DFT results

Calculations on Sc4SSeTe4 in Cm with HSE06+D3(BJ) (remark: doubtful) yield an electron effective mass of 0.53 m₀. Calculations on ScBr2I in C2/m (+2.4% biaxial strain in the (001) plane) with rev-vdW-DF2 yield an electron effective mass of 1.34 m₀. With r²SCAN+rVV10, we obtain for LaScAl$_{2}$O$_{6}$ in P4/mmm, no. 123 (at 6 GPa) an electron effective mass of 0.78 m₀. Calculations on Sn$_{2}$LaTaO$_{6}$ in R$\bar{3}$, no. 148 with r²SCAN yield an electron effective mass of 0.50 m₀. With GLLB-SC, we obtain for CdHgZn$_{2}$Te$_{4}$ in Cm, no. 8 an electron effective mass of 0.06 m₀. With SCAN, we obtain for Sc$_{2}$In$_{2}$GaN$_{5}$ in R3m, no. 160 (at 20 GPa) an electron effective mass of 0.56 m₀. With r²SCAN+D3(BJ), we obtain for TiS$_{3}$ in P2$_{1}$/m, no. 11 (+1.5% shear strain between [010] and [001]) an electron effective mass of 0.86 m₀. With LAK, we obtain for MgIn$_{2}$SiN$_{4}$ in I$\bar{4}$2m, no. 121 an electron effective mass of 0.23 m₀. Calculations on C$_{4}$O$_{2}$Se$_{4}$ in P2$_{1}$/c, no. 14 (on the lattice of C4O2S4) with rVV10 yield an electron effective mass of 1.52 m₀. With r²SCAN, we obtain for Na$_{2}$AgTlF$_{6}$ in R3, no. 146 (at 5 GPa) an electron effective mass of 0.60 m₀. Calculations on InGa$_{4}$Al$_{2}$As$_{7}$ in R3m, no. 160 with r²SCAN yield an electron effective mass of 0.06 m₀. With BEEF-vdW, we obtain for KNaPH in P3m1, no. 156 (-1.5% uniaxial strain along [11-20]) an electron effective mass of 0.27 m₀.